ωB97M-V//r2SCAN+rVV10 predicts that the reaction SiH4(g) + H* → SiH3* + H2(g) (exchange with a surface group; the molecule's Si atom gives one of its own H atoms to the leaving group, and takes the surface's) at a surface Si atom on H-covered Si(001)-2×1, strained by +1.5% in its plane (2.44 nm² slab cell) (remark: not checked against measurements) has a pre-reaction adsorption energy, negative when bound of -0.28 eV, a reaction energy from separated reactants to separated products of -0.09 eV, an E_rxn with the gaseous product still adsorbed, relative to the separated reactants of -0.13 eV and an energy cost of desorbing the gaseous product from the surface of 0.04 eV. r²SCAN gives polar orthorhombic (Pca21) Hf0.5Zr0.5O2 with Al on 12.5% of the cation sites and F on 6.25% of the anion sites (stress-free, one quasi-random Hf14Zr14Al4O60F4 cell) (remark: not checked against measurements; a more distorted form of the stress-free polar phase is lower) a mean optical dielectric constant of 4.54. HISS predicts that H_i in a-In-Ga-Zn-O (In:Ga:Zn = 2:3:1) (174-atom supercell, sample 5) (remark: a learned potential made the glass; the activation energy is too high, to judge by measurements; the highest saddle's energy is only estimated) has a long-range migration barrier from the lowest-energy site, charge state +1 of 1.71 eV. r2SCAN + SOC gives tetragonal YCo2B2 (No. 139) (cell and coordinates from the r²SCAN meta-GGA) a (ρ₀λ)_a, constant mean free path of 18.2 ×10⁻¹⁶ Ω m², a c-axis ρ₀λ figure of merit in the constant-mean-free-path approximation of 10.1 ×10⁻¹⁶ Ω m² and a resistivity times electron mean free path (same λ for all states, from the directional mean of the conductivity) of 14.4 ×10⁻¹⁶ Ω m². r2SCAN on HSE06 geometries gives magnesium on the hafnium site in monoclinic HfO2 (No. 14) (charge -1, spin 1/2, about C1 symmetry, nucleus: Hf with 7 O at 2.03 to 2.22 Å, 2.16 Å from the atom with the most spin) (remark: this charge is never the stable one; the isotropic part lacks core polarization) a ¹⁷⁷Hf Fermi contact hyperfine interaction of -19.3 MHz and a dipolar ¹⁷⁷Hf hyperfine coupling constant T (A∥ = a_iso + 2T) of -0.79 MHz. dielectric-dependent range-separated hybrid r2SCAN predicts that substitutional defect Sn_S in an unsupported 2H-WS2 sheet one monolayer thick (remark: such values missed their lab check) has a (-/2-) double acceptor level above the valence band of 2.93 eV, a (-/2-) double acceptor level below the conduction band of -0.01 eV and a vacuum-referenced (-1/-2) charge transition level of -3.50 eV. r²SCAN gives monolayer α-In2Se3 (in a form with sixfold metals and the middle anion moved towards a lower metal, on its own relaxed lattice) (remark: not checked against measurements) a total-energy difference E − E(polar) of 33.36 meV per 5-atom cell. r²SCAN predicts that chlorine substituted for aluminum at the (112)[1-10] symmetrical tilt grain boundary in theta-CuAl2 (area per solute atom of 0.83 nm²) (remark: not checked against measurements; the solute relaxes over 1 Å off that site) has an E_seg,min (from a substitutional site in bulk CuAl2, negative if bound) of -0.86 eV.